Simulation summary

Crystal; Space group; System; Theory; Result
(110)-oriented ordered PbS₀.₈Te₀.₂ surface; I4/m; d_slab = 20.1 Å; GGA-PBEsol; surface energy 0.35 J m⁻²
(112̄0)-oriented Hg₃SeTe₂ surface; P3m1; d_slab = 9.0 Å; PET-OMAD-S (machine-learned potential); surface energy 0.14 J m⁻²
TaTiC₂; P4/mmm; -; PET-MAD-S 1.6 (machine-learned potential); enthalpy of formation -0.95 eV per atom
(112̄0)-oriented ordered MgS₀.₅Se₀.₅ surface; P3m1; d_slab = 10.3 Å; GGA-PBEsol; E_vac − E_VBM 6.10 eV